Computed values

ZrPd6In in P4/mmm | HISS | density of states N(E) averaged over approximately EF ± 0.2 eV: 0.153 states/eV per atom
ScAgSSe in R3m, rhombohedral | GGA-PBEsol | heat of formation: -1.19 eV atom⁻¹